Computed values

## Cd<sub>2</sub>SrK<sub>2</sub>O<sub>4</sub> (C2/m, no. 12)
r2SCAN meta-GGA results
remark: doubtful
hole effective mass (harmonic mean over directions): 1.823 m_e

## ZrBrCl (P21/m)
r²SCAN+D3(BJ)-ATM results
hole effective mass (harmonic mean over directions): 0.908 m_e

## SrY<sub>2</sub>O<sub>4</sub> (strontium yttrium oxide) (Fd-3m, no. 227)
LDA (VWN) results
hole effective mass (harmonic mean over directions): 1.536 m_e

## CsAu2P (Cmcm)
N12 results
hole effective mass (harmonic mean over directions): 0.610 m_e